At the r²SCAN level, an O vacancy with added F near the interface of SiO2 on Si0.75Ge0.25(001) strained to Si (1.8 Å from interface 1 on the amorphous SiO2 side) (remark: one site in one model; shallow levels aren't counted; its depth differs with its charge) shows a stable defect charge at EF − EV = 0, with EV that of Si0.75Ge0.25 of 1 e and a stable charge state for the Fermi level at the Si0.75Ge0.25 conduction band minimum of -1 e. According to HSE06, V_Si near the fully strained Si0.75Ge0.25/Si(001) heterointerface (7.6 Å into Si0.75Ge0.25 from interface no. 1, site having 1 Ge and 3 Si atoms as bonding partners) (remark: one site in one model; shallow levels aren't counted) has a stable defect charge at EF − EV = 0, with EV that of Si0.75Ge0.25 of 0.00 e and a stable charge state for the Fermi level at the Si0.75Ge0.25 conduction band minimum of -2 e. According to TASK, a Si dangling bond (backed by one Ge, one O and one Si) with added S near the interface of HfO2/SiO2 on Si0.75Ge0.25(001) strained to Si (0.6 Å into the Si0.75Ge0.25 from interface 1, the upper (001) face of Si0.75Ge0.25 against SiO2) (remark: one site in one model; shallow levels aren't counted; a lower structure may be missing; the passivant also bonds to other atoms; the defect moves or rebonds away from this site) has a stable defect charge at EF − EV = 0, with EV that of Si0.75Ge0.25 of 1 e and a stable charge state for the Fermi level at the Si0.75Ge0.25 conduction band minimum of -1 e.